First-principles data

clean AlN(101̄0) slab, surface Al atom (bonded to 3 N, and to Cl of the adsorbate; level with the adsorbate-free surface's top heavy atom) beside reacted AlMe2Cl (split into CH3AlCl (on Al and N) and CH3 (on Al)), coverage 1.08 per nm² | HSE06 ΔSCF on r2SCAN+rVV10 geometries (remark: its lab check passed, but had no case like this; other products may be lower) | aluminum 2p3/2 core-electron binding energy shift (ΔCEBE) from the same level in the substrate 0.69 eV
clean RuAl(110) slab, surface Al atom (bonded to 6 Ru and 3 Al, and to F of the adsorbate; level with the adsorbate-free surface's top heavy atom) beside reacted CF2 (split into CF (on Ru) and F (on Al)), coverage 1.00 per nm² | RPBE ΔSCF on r2SCAN+rVV10 geometries (remark: its lab check passed, but had no case like this; other products may be lower) | aluminum 2p3/2 core-electron binding energy shift (ΔCEBE) from the same level in the substrate 1.07 eV
a-Al₂O₃ (7.2 OH/nm²), surface Al atom (bonded to 5 O, and to N of the adsorbate; 1.9 Å below the adsorbate-free surface's top heavy atom) beside reacted Al(NMe2)3 (turned into C6H19AlN3 (with H from the slab, on Al and O)), coverage 0.90 per nm² | PBEsol ΔSCF on r2SCAN+rVV10 geometries (remark: its lab check passed, but had no case like this; one small patch, and a learned potential made the glass; the surface is metastable, as it has a lower form; other products may be lower) | aluminum 2p3/2 core-electron binding energy shift (ΔCEBE) from the same level in the substrate 0.38 eV